DFT results

Calculations on the high-k/metal gate stack (TiC, 2.1 nm HfO2, 0.5 nm SiO2 IL) with 1 Al at the cap plane, 3 atom(s) missing from the O plane, 4 missing from the contact plane and 2 N + 2 O present in the second plane with PBE yield a threshold voltage of 0.0664 V, a log10 of the gate leakage of -3.01 A/cm², a channel charge of 11.3 10¹²/cm², an effective work function of 4.27 eV and a work of separation of 9.62 J/m².
Calculations on TiN on 2.2 nm HfO2 and 0.7 nm SiO2, cap plane with 2 Al and 1 Zr, oxygen plane with 3 vacant, contact plane with 4 vacant with PBE yield a threshold voltage of 0.523 V, a log10 of the gate leakage of -7.00 A/cm², a channel charge of 2.29 10¹²/cm², an effective work function of 4.73 eV and a work of separation of 7.10 J/m².